Task: estimate the optB86b-vdW result for Hf3S4Se2 (P-3m1, No. 164) (P-3m1 ordering, 33% unlike pairs).
Answer: calculated minimum vertical band gap 1.319 eV

Task: estimate the AM05 result for LiYPCl (R3m, No. 160) (+1.5% (0001) biaxial strain).
Answer: calculated minimum vertical band gap 2.360 eV

Task: estimate the GLLB-SC result for yttrium scandium indium nitride (Y2ScIn3N6) (C2, No. 5) (+0.8% [001] uniaxial strain).
Answer: calculated minimum vertical band gap 2.452 eV

Q: What does PW91 give for Cd4HgSe2Te3 (Imm2, No. 44) (+1% (100) biaxial strain) (remark: doubtful: the gap is so narrow that the bands may be crossed or inverted)?
A: The calculated minimum vertical band gap is 0.066 eV.